Experiment gives TiO2 (rutile, P42/mnm) a highest zone-centre phonon of 826 cm⁻¹ (Raman-active B2g mode). We ran r2SCAN, harmonic on baddeleyite-type TiO2 [P2_1/c] and found that its frequency of the lowest-lying optic mode at the Brillouin-zone centre (r²SCAN, imaginary taken as negative) is 133 cm^-1, its r2SCAN frequency of the highest-lying Γ phonon before the LO-TO correction is 795 cm^-1, its lowest wavenumber of the cell-doubling phonons calculated with r2SCAN (negative if imaginary) is 108 cm^-1, its largest-magnitude imaginary frequency in the r2SCAN phonon spectrum (shown as negative, 0 if none) is 0 cm^-1, its ω_max (r2SCAN) is 848 cm^-1 and its r2SCAN phonon frequency averaged over all modes is 417 cm^-1.

When FeTiS [F-43m] is calculated with r²SCAN, the electronic contribution to the dielectric constant is 18.97, the lowest optical phonon frequency is 301 cm^-1, the frequency of the highest optical mode at the Γ point (LO–TO splitting included) is 415 cm^-1, the greatest of the three principal refractive indices is 4.36 and the average Born effective charge of Fe is -6.36 e.

We ran r2SCAN+rVV10 on SnGe2Cl6 [P-31m] and found that its calculated E_g is 2.39 eV.

When ScRuSb [R-3m] is calculated with r²SCAN, the enthalpy of formation is -0.63 eV atom⁻¹.

We ran r²SCAN on Li2SnTeO6 [Pnn2] and found that its maximum eigenvalue of the hole effective-mass tensor is 9.00 m_e, its energy separation to the next band at the valence band maximum is 0.23 eV, its smallest vertical gap to the next band up among states near the conduction band edge is 1.59 eV, its smallest energy separation to the next band among states near the valence band maximum is 0.10 eV, its absolute CBM offset between spin channels is 0.00 eV and its magnitude of the exchange splitting of the valence band edge is 0.00 eV.

When Ti6PdAl [Pm-3] is calculated with r2SCAN+rVV10, the mass density is 5.37 g/cm3, the decomposition energy ΔE_d (compound minus competing phases) is 35 meV/atom, the crystal binding energy relative to isolated atoms is 4.99 eV atom⁻¹ and the N(E_F) is 0.95 per eV per atom.

When H2SO4 [C2/c] is calculated with r2SCAN+D4, the calculated direct band gap is 7.35 eV.

When Pb2Bi2HgTe5 [P-3m1] is calculated with r2SCAN+rVV10, the magnetic moment is 0.00 Bohr magnetons per atom.